Au3SnP7 (space group P21/m) by r2SCAN + SOC (remark: The undoped crystal's own electrons and holes change the coefficient by 10 μV/K or more up to 10¹⁹ per cm³ at 300 K, up to 10²⁰ at 600 K and up to 10²⁰ at 900 K, and the second set's often at heavier doping and lower temperature too. Those values, of which some even have their sign reversed, hang on the gap, and on giving electrons and holes the same relaxation time. r2SCAN usually makes a gap too narrow. HSE06 gives these bands a gap of 0.47 eV) → intrinsic carrier concentration at room temperature 1.2e+18 cm^-3, intrinsic carrier concentration at 600 K 1.2e+19 cm^-3, intrinsic carrier concentration at 900 K 3.4e+19 cm^-3
tetragonal ordered Hg0.5Zn0.5S (space group #115) by HSE06 + SOC → intrinsic S_aa(900 K) -555 μV/K, undoped thermopower at 900 K with ∇T along c -548 μV/K
C15 NbCr2 by DFT-r2SCAN → mean linear thermal expansivity at 1000 K 6.3 ppm/K, mean linear thermal expansivity at 1300 K 6.4 ppm/K
triclinic MgSO4·5H2O (space group #2), mobile holes (h⁺) by HSE06 + SOC (remark: The holes are so heavy that they may hop rather than move in bands, which the calculation assumes) → Seebeck coefficient S at T = 900 K and doping concentration 1e+18 cm⁻³ 883 μV/K, Seebeck coefficient S at T = 900 K and doping concentration 1e+19 cm⁻³ 684 μV/K, Seebeck coefficient S at T = 900 K and doping concentration 1e+20 cm⁻³ 486 μV/K, Seebeck coefficient S at T = 900 K and doping concentration 1e+21 cm⁻³ 288 μV/K